According to r²SCAN, ordered Sr<sub>0.5</sub>Ca<sub>0.5</sub>O (space group I-42d, tetragonal) has a cell volume per atom of 19.6 Å3/atom.

At the r²SCAN level, Ta2CN (space group P63/mmc) shows a cell volume per atom of 11.1 Å3/atom.

According to HSEsol, NaGdCd10O8S4 (space group P1) has a calculated E<sub>gap</sub> of 1.41 eV.

According to r²SCAN+rVV10, RbReO4 (space group I41/a) has a shear modulus μ of 12 GPa and a Young's modulus of 30 GPa.

According to HSE, SnCdGeO<sub>5</sub> (space group C2/c, monoclinic) has a formation energy per atom of -1.57 eV per atom.

According to HSE, BaCaNF (space group Pmmn) has a calculated lowest direct bandgap of 2.43 eV, a calculated electronic band gap E<sub>g</sub> with SOC included of 2.30 eV, a density of 4.10 g/cm^3 and an energy above the lowest-energy combination of other phases of 33 meV per atom.

According to r²SCAN, CuYH<sub>4</sub> (space group P4/nbm, tetragonal) has a density of 4.43 g/cm^3, an energy above the lowest-energy combination of other phases of 162 meV per atom and a cohesion energy of 3.21 eV per atom.

According to r²SCAN+U, vanadium dioxyfluoride (space group P3<sub>1</sub>21, trigonal) has a formation energy per atom of -2.46 eV per atom.